r2SCAN run on GaN (P63mc) with Bi on 6.25% of the N sites (2.7×10²¹ cm⁻³), periodic array of neutral dopants, at the undoped r2SCAN lattice, no spin-orbit coupling (remark: not checked against measurements; the doped cell is a semimetal) finished: theoretical mean energy of the lowest Bi p level in the gap (above the valence band edge) = 0.80 eV, theoretical bottom of the lowest Bi p level in the gap (above the valence band edge) = -0.11 eV, theoretical top of the lowest Bi p level in the gap (above the valence band edge) = 1.37 eV, filling of the lowest Bi p level in the gap = 100 %, share on Bi of the lowest Bi p level in the gap = 34 %